{"formula": "beta′-MoO3", "sg": "P21/c", "xc": "rev-vdW-DF2", "remark": "not checked against measurements", "Gibbs free energy of formation at 200 °C from solid Mo and O2 gas at 1 bar (harmonic approximation) [eV per atom]": -1.708, "Gibbs free energy of formation at 300 °C from solid Mo and O2 gas at 1 bar (harmonic approximation) [eV per atom]": -1.642, "Gibbs free energy of formation at 400 °C from solid Mo and O2 gas at 1 bar (harmonic approximation) [eV per atom]": -1.577}
{"formula": "tetragonal P42/nmc Hf0.5Zr0.5O2 with Gd substituting 12.5% of the cation sites and charge-compensating vacancies on 3.12% of the O sites", "case": "film constrained in plane to the (111) net of the polar phase, biaxially strained by 0%, own lowest-energy orientation, alloy modeled by one Hf14Zr14Gd4O62 SQS", "xc": "DFT-r2SCAN", "remark": "not checked against measurements; the tetragonal cell is distorted, and is tetragonal only on average; nearer to cubic than to tetragonal", "ε_∞ (mean)": 4.80}